Computed values

Compound; Space group; expt.; Method; E_g (r2SCAN, no SOC) [eV]
CdSnSCl2; Cmcm; CdSnSCl2 (orthorhombic): band gap = 2.87 eV; DFT (r2SCAN); 2.85
KI₂; I4/mmm, no. 139; -; DFT (r2SCAN); 1.63
CaPdCl6; P-31c; -; DFT (r2SCAN); 1.87
C₁₆H₁₀ClNO₂; P1̄, no. 2; -; DFT (r2SCAN); 2.68
Rb₂ZrAs₂S₆; P3̄, no. 147; -; DFT (r2SCAN); 1.93
Ba₃WO₅Cl₂; Cmcm, no. 63; -; DFT (r2SCAN); 4.06
Tl2HfI4Cl2; C2/m; -; DFT (r2SCAN); 2.36
ordered Ge₀.₇₅Si₀.₂₅; P4̄m2, no. 115; -; DFT (r2SCAN); 0.56
YSe2Cl2; C2/m; -; DFT (r2SCAN); 1.05
RbVO₂(HPO₄); Pbca, no. 61; -; DFT (r2SCAN); 2.59
Ca₅SnS₆; C2/m, no. 12; -; DFT (r2SCAN); 2.18
Cd₂SnBr₆; C2/m, no. 12; -; DFT (r2SCAN); 2.55
ordered BaTe₀.₂Se₀.₈; Immm, no. 71; -; DFT (r2SCAN); 2.16
LaSiF7; P21/m; -; DFT (r2SCAN); 6.82
KH2SCl; Pmma; -; DFT (r2SCAN); 4.97
CsAg₂AsO₄; I4̄2m, no. 121; -; DFT (r2SCAN); 1.27
Na₄MgH₆; Cc, no. 9; -; DFT (r2SCAN); 3.77
BeMoN₂; P6₃mc, no. 186; -; DFT (r2SCAN); 0.97
Mg₁₀TiSnO₈(BO₃)₄; C2/m, no. 12; -; DFT (r2SCAN); 3.85
half-Heusler NbIrGe; -; -; DFT (r2SCAN); 0.85
CsNa₂VO₄; I4̄2m, no. 121; -; DFT (r2SCAN); 3.98
PbHfF₆; Cmme, no. 67; -; DFT (r2SCAN); 5.71
Y(SH)₂I; P2₁/m, no. 11; -; DFT (r2SCAN); 2.52
C₁₂H₁₈O₅; P1̄, no. 2; -; DFT (r2SCAN); 3.23